DFT results

When Cl_O–V_O in cuprite Cu2O (charge -1, atom: Cl with 5 Cu at 2.15 to 2.72 Å, part of the defect) is calculated with HSE06 ΔSCF on r²SCAN geometries (remark: such values missed their lab check, which had only other elements), the core-level Cl 2p binding-energy shift (relative to Cl on O's site at charge +1) is -4.24 eV.

When As_Si–Cl_i in diamond cubic Si in Fd-3m (charge 0, atom: Cl with 1 Si at 2.06 Å, part of the defect) is calculated with PBEsol ΔSCF on r²SCAN geometries (remark: such values missed their lab check, which had only other elements; one k-point can split like atoms by about 0.3 eV), the core-level Cl 2p binding-energy shift (relative to interstitial Cl at charge +1) is -1.46 eV.

When Cl on O's site in monoclinic ZrO2 in P21/c (charge -1, on the O site with 3 Zr at 2.05 to 2.16 Å, atom: Cl with 4 Zr at 2.44 to 3.18 Å and 9 O at 2.64 to 3.10 Å, part of the defect) is calculated with r²SCAN ΔSCF (remark: such values missed their lab check, which had only other elements; less sure, as charge may have moved towards the hole), the core-level Cl 2p binding-energy shift (relative to Cl on O's site at charge +1) is -0.52 eV and the final-state (screening) part of the Cl 2p shift (relative to Cl on O's site at charge +1) is -0.13 eV.

We ran r²SCAN ΔSCF on Cl on C's site in 4H-SiC in P63mc (4H polytype, charge -1, on the C site with 4 Si at 1.88 to 1.90 Å, atom: Cl with 4 Si at 2.19 to 2.65 Å, part of the defect) (remark: such values missed their lab check, which had only other elements) and found that its core-level Cl 2p binding-energy shift (relative to Cl on C's site at charge +3) is -2.43 eV, its initial-state part of the Cl 2p shift (relative to Cl on C's site at charge +3) is -2.54 eV and its final-state (screening) part of the Cl 2p shift (relative to Cl on C's site at charge +3) is 0.11 eV.

We ran r²SCAN ΔSCF on Cl_Se–V_Se in 2H-WSe2 (2H polytype, at the measured lattice, charge +1, atom: Cl with 3 W at 2.43 Å, part of the defect) (remark: such values missed their lab check, which had only other elements) and found that its core-level Cl 2p binding-energy shift (relative to Cl on Se's site at charge +1) is 0.00 eV, its initial-state part of the Cl 2p shift (relative to Cl on Se's site at charge +1) is 0.01 eV and its final-state (screening) part of the Cl 2p shift (relative to Cl on Se's site at charge +1) is -0.01 eV.

When Cl_O–Ge_Al in α-Al2O3 in R-3c (charge 0, atom: Cl with 3 Al at 2.13 to 2.24 Å, 1 Ge at 2.46 Å and 5 O at 2.70 to 2.74 Å, part of the defect) is calculated with r²SCAN ΔSCF (remark: such values missed their lab check, which had only other elements), the core-level Cl 2p binding-energy shift (relative to Cl on O's site at charge +1) is -1.03 eV, the initial-state part of the Cl 2p shift (relative to Cl on O's site at charge +1) is -0.81 eV and the final-state (screening) part of the Cl 2p shift (relative to Cl on O's site at charge +1) is -0.22 eV.

When the Cl_As defect in zinc-blende GaAs in F-43m (charge 0, atom: Cl with 4 Ga at 2.41 to 2.98 Å, part of the defect) is calculated with r²SCAN ΔSCF (remark: such values missed their lab check, which had only other elements; one k-point can split like atoms by about 0.3 eV), the core-level Cl 2p binding-energy shift (relative to Cl on As's site at charge +2) is -0.91 eV, the initial-state part of the Cl 2p shift (relative to Cl on As's site at charge +2) is -1.08 eV and the final-state (screening) part of the Cl 2p shift (relative to Cl on As's site at charge +2) is 0.17 eV.